TiV2Ta3Ge3 (Amm2) by r2SCAN => electronic DOS in a window of about ±0.2 eV centered on the Fermi energy 0.490 states/eV per atom, electron spin polarization in an energy window around EF 44.08 %, maximum atom-resolved spin moment 1.340 μB
PtCo₃Al₄ (P4/mmm), +1.5% [110] uniaxial strain, lateral dimensions fixed by r2SCAN => electronic DOS in a window of about ±0.2 eV centered on the Fermi energy 0.311 states/eV per atom, strain energy Es 2.908 meV/atom, uniaxial stress (+ tensile, − compressive) 5.157 GPa
CoCu (Pm3̄m) by HSE06 => total magnetic moment per atom 1.1 Bohr magnetons per atom
Bi₃SbTe₆ (R3̄m), 0% unlike-species pairs, R3̄m ordering by rev-vdW-DF2 => V/N 34 Å3/atom
MgWN₂ (P6₃/mmc) by PBEsol => computed band-gap energy 1.0 eV
Mg3TiRh4 (P4/mmm) by HSE06 => electronic DOS in a window of about ±0.2 eV centered on the Fermi energy 0.267 states/eV per atom
LaTlS₂ (R3̄m) by HSE06 => computed Eg^dir 3.284 eV
La₂Ir₄GeSi₃ (P4̄m2) by AM05 (remark: doubtful) => electronic DOS in a window of about ±0.2 eV centered on the Fermi energy 0.577 states/eV per atom